Task: estimate the PBEsol ΔSCF on r²SCAN+rVV10 geometries result for a Ta atom (bonded to 5 F, and to 2 O of the surface) of intact adsorbed TaF5 on hydroxylated (-111) surface of monoclinic HfO2 with 2.3 terminal and 2.3 bridging OH groups per nm² (coverage 0.76 per nm²) (remark: its lab check passed, but had no case like this; partly dissociated, with a bond stretched by over 18%; its calibration, in a metal, may not carry over; a bond of the surface opens; less sure for a transition metal in a compound).
Answer: E_B(Ta 4f7/2) (adsorbate-free surface E_vac = 0, calibrated to one experimental line) 32.15 eV

Q: What does RPBE ΔSCF on r²SCAN+rVV10 geometries give for a surface Ta atom (bonded to 5 N, and to O of the adsorbate; 0.1 Å below the adsorbate-free surface's top heavy atom; one of 4 alike) beside intact adsorbed RuO4 on distorted, bare (100) slab of cubic TaN (coverage 0.65 per nm²) (remark: its lab check passed, but had no case like this; the thin slab distorts; the surface is metastable, as it has a lower form; partly dissociated, with a bond stretched by over 18%; may be in another magnetic state; the slab is probably too thin, so it may be 0.4 eV off; its calibration, in a metal, may not carry over; a bond of the surface opens)?
A: The BE(Ta 4f7/2) relative to the Fermi edge with single-line experimental calibration is 24.26 eV.

Task: estimate the PBEsol ΔSCF on r²SCAN+rVV10 geometries result for a Ta atom (in Cl4Ta; bonded to 4 Cl, and to 4 Al of the surface) of the adsorbed product of the step TaCl5 → TaCl4* + Cl* on bare Al(111) (coverage 0.91 per nm²) (remark: its lab check passed, but had no case like this; its calibration, in a metal, may not carry over; the product may have lower forms; less sure for a transition metal in a compound).
Answer: BE(Ta 4f7/2) relative to the Fermi edge with single-line experimental calibration 23.61 eV

Q: What does HSE06 ΔSCF on r²SCAN+rVV10 geometries give for a Ta atom (in C10H31N5Ta, which has no bond to the surface; bonded to 5 N) of reacted Ta(NMe2)5 (turned into C10H31N5Ta (with H from the slab, with no bond to the surface)) on β-Si3N4(0001) surface with 6.0 OH and 6.0 NH groups per nm² (coverage 0.67 per nm²) (remark: its lab check passed, but had no case like this; the surface is metastable, as it has a lower form; its calibration, in a metal, may not carry over; other products may be lower; less sure for a transition metal in a compound)?
A: The E_B(Ta 4f7/2) (adsorbate-free surface E_vac = 0, calibrated to one experimental line) is 30.95 eV.

Task: estimate the RPBE ΔSCF on r²SCAN+rVV10 geometries result for a surface Ta atom (bonded to H and 10 Ta, and to C and Pt of the adsorbate; 0.2 Å above the adsorbate-free surface's top heavy atom) beside reacted Pt(MeCp)Me3 (split into C8H13Pt (on Ta) and CH3 (on Ta)) on uncovered (110) face of tantalum (coverage 0.81 per nm²) (remark: its lab check passed, but had no case like this; other products may be lower).
Answer: BE(Ta 4f7/2) relative to the Fermi edge with single-line experimental calibration 22.24 eV and Ta 4f7/2 CLS relative to the substrate component 0.67 eV